Computed values

CuEuScTe$_{3}$ in Cmcm was studied in hybrid DFT (HSE06), where its computed electronic band gap equals 0.67 eV. Within DFT (r2SCAN), Ca$_{8}$IrPd$_{2}$ in Cm is found to have a computed electronic band gap of 0.00 eV. Within r²SCAN+rVV10, InNaSSe in I2$_{1}$2$_{1}$2$_{1}$ is found to have a computed electronic band gap of 2.16 eV. Within hybrid DFT (HSE06), NaSn$_{2}$Sr in Cmcm is found to have a computed electronic band gap of 0.00 eV. thortveitite-type Sc2Ge2O7 in C2/m was studied in hybrid DFT (HSE06), where its computed electronic band gap equals 6.33 eV. Within hybrid DFT (HSE06), BiNaNiO$_{4}$ in Imma is found to have a computed electronic band gap of 1.72 eV. Within hybrid DFT (HSE06), Cl$_{6}$CoLi$_{2}$Mn in R3 is found to have a computed electronic band gap of 4.08 eV. Within DFT (r2SCAN), GaMoTiV in F$\bar{4}$3m is found to have a computed electronic band gap of 0.00 eV. Y2PCl2 in P-3m1 was studied in r²SCAN+rVV10, where its computed electronic band gap equals 0.00 eV. β-Ge$_{3}$N$_{4}$ was studied in hybrid DFT (HSE06), where its computed electronic band gap equals 3.70 eV. Within hybrid DFT (HSE06), Cm$_{6}$WO$_{12}$ in R$\bar{3}$ is found to have a computed electronic band gap of 3.36 eV. Cs$_{2}$F$_{6}$Tc in P$\bar{3}$m1 was studied in DFT (r2SCAN), where its computed electronic band gap equals 2.88 eV. Within hybrid DFT (HSE06), CaGa$_{3}$LaO$_{7}$ in P2$_{1}$ is found to have a computed electronic band gap of 5.02 eV. CoGaMnTi in F$\bar{4}$3m was studied in DFT (r2SCAN), where its computed electronic band gap equals 0.00 eV. Within hybrid DFT (HSE06), Pr2Ti2O7 in P21 (remark: 4f levels left out) is found to have a computed electronic band gap of 4.52 eV. NaInSnSe4 in I-4 was studied in r²SCAN+rVV10, where its computed electronic band gap equals 1.95 eV. Within hybrid DFT (HSE06), CuF$_{5}$Sc in C2/c is found to have a computed electronic band gap of 5.15 eV. As measured, CuGa5S8 (amorphous) has a band gap of 2.0 eV (film, spray-pyrolysed). Within DFT (r2SCAN), CuGa5S8 in C2 is found to have a computed electronic band gap of 1.23 eV. F$_{8}$Hg$_{2}$KLi in P$\bar{1}$ was studied in hybrid DFT (HSE06), where its computed electronic band gap equals 2.30 eV. O$_{6}$SbTc$_{2}$ in C2/c was studied in DFT (r2SCAN), where its computed electronic band gap equals 0.00 eV. Ca$_{2}$LiSe$_{4}$Y in P2/m was studied in hybrid DFT (HSE06), where its computed electronic band gap equals 2.11 eV. Within DFT (r2SCAN), AgGdSn in P6$_{3}$mc is found to have a computed electronic band gap of 0.00 eV. Within DFT (r2SCAN), Ca$_{3}$PtSi$_{3}$ in C2/m is found to have a computed electronic band gap of 0.00 eV. Ce2O(PO4)2 in Cmce was studied in hybrid DFT (HSE06), where its computed electronic band gap equals 3.53 eV.